Simulation summary

TiAl3(112) on top of 4H SiC(11-20) was studied in r²SCAN+rVV10, where its shortest distance across the interface equals 2.06 angstrom and its interface dipole equals -0.823 eV. Within r²SCAN+rVV10, Mg3AlTe3Br3 (R3) is found to have a net magnetization of 0.00 μB/atom. In3Zr4SnTe4 (Pmmm) was studied in r²SCAN, where its bulk modulus B0 equals 87 GPa. La2Hf2O7(110) on top of CuInS2(110) was studied in r²SCAN+rVV10, where its W_sep equals 0.738 J/m2, its shortest distance across the interface equals 2.09 angstrom and its interface dipole equals -1.78 eV. Within r²SCAN+rVV10 with HSE06 band edges, the Mo0.75W0.25Se2/PbI2 vdW heterojunction is found to have a conduction-band edge of Mo0.75W0.25Se2 above that of PbI2 of 0.498 eV. NdSF(001) on top of orthorhombic CsPbBr3(010) was studied in r²SCAN+rVV10, where its W_sep equals 0.404 J/m2, its shortest distance across the interface equals 2.81 angstrom and its interface dipole equals 0.221 eV. Within r²SCAN+rVV10, CdBr2(0001) [4H polytype] on top of Pd3P2S8(0001) is found to have a W_sep of 0.0922 J/m2, a shortest distance across the interface of 3.77 angstrom and an interface dipole of 0.00354 eV. Within r²SCAN+rVV10, TaO2(100) on top of WSe2(0001) (remark: this method failed a lab check: work of separation) is found to have a W_sep of 0.296 J/m2. Nb5N6(0001) on top of PbSe(111) was studied in r²SCAN+rVV10, where its shortest distance across the interface equals 2.49 angstrom and its interface dipole equals 0.371 eV. chalcopyrite CaGeN2 was studied in r²SCAN, where its ΔHf equals -0.80 eV atom⁻¹. TaReOsAl (F-43m) was studied in r²SCAN, where its calculated energy gap equals 0.00 eV. Within r²SCAN+rVV10 with HSE06 band edges, a SmRh(110) contact on BAs(110) (remark: this method failed a lab check: a barrier's change between two metals on one substrate; 4f levels left out) is found to have a Schottky barrier height for electrons of 0.931 eV and a Schottky barrier height for holes of 0.824 eV. TiB2(0001) on top of Ti3AlC2(0001) was studied in r²SCAN+rVV10, where its W_sep equals 8.38 J/m2, its shortest distance across the interface equals 2.42 angstrom and its contact potential difference Φ(TiB2) − Φ(Ti3AlC2) equals 1.37 eV. Within r²SCAN+rVV10, FeRh(100) on top of AlN(10-10) (remark: this method failed a lab check: work of separation) is found to have a W_sep of 2.66 J/m2. monolayer PtS2 on Pb(100) was studied in r²SCAN+rVV10, where its Wad (unrelaxed) equals 0.474 J/m2, its vertical distance between the monolayer and the surface equals 2.88 angstrom, its WF of the contact equals 3.95 eV and its VL shift on addition of the two-dimensional layer equals 1.04 eV. Within r²SCAN+rVV10 with HSE06 band edges, SrF2(110) on an InGaAs2(100) [zincblende (110)] substrate is found to have a valence-band edge of SrF2 above that of InGaAs2 of -5.61 eV and a conduction-band edge of SrF2 above that of InGaAs2 of 2.91 eV. Within r²SCAN+rVV10 with HSE06 band edges, CaF2(110) on an AgCl(100) substrate, fit 4 is found to have a valence-band edge of CaF2 above that of AgCl of -3.37 eV and a conduction-band edge of CaF2 above that of AgCl of 3.76 eV. CaS(100) on top of GaAs(100) was studied in r²SCAN+rVV10, where its W_sep equals 0.772 J/m2, its shortest distance across the interface equals 2.51 angstrom and its interface dipole equals -1.38 eV. Al(111) on top of InF3(0001) was studied in r²SCAN+rVV10 (remark: this method failed a lab check: work of separation), where its W_sep equals 1.00 J/m2. P-31c Ti6O(0001) on F-43m AlSb(111)A, fit 2 was studied in r²SCAN+rVV10 (remark: this method failed a lab check: work of separation), where its W_sep equals 2.76 J/m2. Within r²SCAN+rVV10, P42/mnm RuO2(110) on I4/mcm CuAl2(101), fit 2 is found to have a W_sep of 3.09 J/m2, a shortest distance across the interface of 1.76 angstrom and a contact potential difference Φ(RuO2) − Φ(CuAl2) of 1.05 eV. Within r²SCAN+rVV10, Ca(110) on top of tetragonal MoO2(101) is found to have a W_sep of 3.57 J/m2 and a shortest distance across the interface of 2.09 angstrom. Within r²SCAN, Ni4Hg2ZnAl2 (I4/mmm) is found to have a ρ_calc of 10.20 g/cm³, an energy relative to the most stable decomposition products of 97 meV per atom, an energy of cohesion of 3.42 eV atom⁻¹ and a DOS(EF) of 0.40 per eV per atom. a TbHg(111) contact on AlN(0001)A, fit 3 was studied in r²SCAN+rVV10 with HSE06 band edges (remark: this method failed a lab check: a barrier's change between two metals on one substrate; 4f levels left out), where its Schottky barrier height for electrons equals 2.90 eV and its Schottky barrier height for holes equals 2.74 eV. Fm-3m SrF2(110) on Pm-3m KMgF3(100) was studied in r²SCAN+rVV10 with HSE06 band edges, where its valence-band edge of SrF2 above that of KMgF3 equals -0.414 eV and its conduction-band edge of SrF2 above that of KMgF3 equals -1.14 eV. the Ta(110)–Sc2O3(110) (bixbyite type) interface was studied in r²SCAN+rVV10 with HSE06 band edges, where its Schottky barrier height for electrons equals 1.53 eV. Al(100) on top of Gd2BiO2(001), fit 4 was studied in r²SCAN+rVV10, where its W_sep equals 2.39 J/m2, its shortest distance across the interface equals 3.36 angstrom and its contact potential difference Φ(Al) − Φ(Gd2BiO2) equals 0.250 eV. Within r²SCAN+rVV10 with HSE06 band edges, Fm-3m NaCl(100) on P4/nmm LaSF(001) is found to have a valence-band edge of NaCl above that of LaSF of -2.07 eV and a conduction-band edge of NaCl above that of LaSF of 2.26 eV. Within r²SCAN+rVV10, P42/nmc HfO2(100) on F-43m GaN(110) is found to have a W_sep of 1.93 J/m2, a shortest distance across the interface of 1.87 angstrom and an interface dipole of -0.928 eV. Within a dielectric-dependent hybrid + spin-orbit coupling, β-Ga2O3/β-Al0.25In0.25Ga1.5O3, strained to β-Ga2O3 (010) (remark: this method failed a lab check: barrier for holes) is found to have a valence-band edge of β-Ga2O3 above that of β-Al0.25In0.25Ga1.5O3 of -0.0284 eV. Within r²SCAN, PtRu on a-HfO2 (remark: a learned potential made the glass) is found to have a metal work function after separation from the dielectric of 4.99 eV and a W_sep (unrelaxed) of 1.78 J/m2. Pm-3n Nb3Sn(100) on Fm-3m SrO(100) was studied in r²SCAN+rVV10 with HSE06 band edges (remark: this method failed a lab check: a barrier's change between two metals on one substrate), where its Schottky barrier height for electrons equals 1.09 eV and its Schottky barrier height for holes equals 3.68 eV.